DFT results

2H-SiC in P63mc (at 12 GPa, started as wurtzite) was studied in non-SCC DFTB (tight binding), where its relative enthalpy ΔH vs. the P63mc polymorph (form 1) equals 8.74 meV per atom.